{"compound": "spinel LiCrGeO₄", "space_group": "Imma", "system": "ion: Li, by: vacancy", "method": "the learned potential PET-OMat (on structures that it relaxed and DFT didn't)", "Li vacancy migration barrier from a machine-learned potential [eV]": 0.30, "Em(V_Li) for 3D percolation (MLIP) [eV]": 0.66}
{"compound": "LiHCO₃", "space_group": "C2", "system": "ion: Li, by: vacancy", "method": "the learned potential PET-MAD (on structures that it relaxed and DFT didn't)", "Li vacancy migration barrier from a machine-learned potential [eV]": 0.12}